First-principles data

Q: What does DFT-r2SCAN give for a (301)-oriented olivine-type CaGaO<sub>4</sub>Y surface (O termination above O and Ga)?
A: The surface energy σ is 1.17 J/m2.

Q: What does r2SCAN+U give for a (100)-oriented spinel nickel germanate surface (a half layer of Ni<sub>2</sub>O<sub>4</sub> termination above Ge)?
A: The surface energy σ is 1.66 J/m2.

Task: estimate the r2SCAN+rVV10 result for a (101)-oriented GeIn<sub>2</sub>Se surface in I-42d (a half layer of In termination above Se).
Answer: surface energy σ 0.75 J/m2

Q: What does r2SCAN+rVV10 give for a (0001)-oriented hafnium disulfide surface in R-3m (S termination above Hf)?
A: The surface energy σ is 0.14 J/m2.